First-principles data

Formula, Symmetry, Case, Functional, Remark, Result
ordered Si0.5Ge0.25Sn0.25, Pmm2, +2% [001] uniaxial strain, PET-OMAD-S (machine-learned potential), -, strain-induced change in total energy 1.782 meV per atom; σ_uniaxial (tensile > 0) 1.266 GPa
strontium hafnium selenide (SrHfSe3), Pm-3m, -, MACE-MPA-0 (machine-learned potential), without LO-TO splitting, maximum zone-center phonon frequency (no LO-TO splitting) 204 cm^-1
Cs2PbSe3, C2/m, -, MS2, -, cell volume per atom 42.3 A^3/atom
α-MnS, Fm-3m, -, PBEsol, not the ground state, net magnetization 2.21 μ_B/atom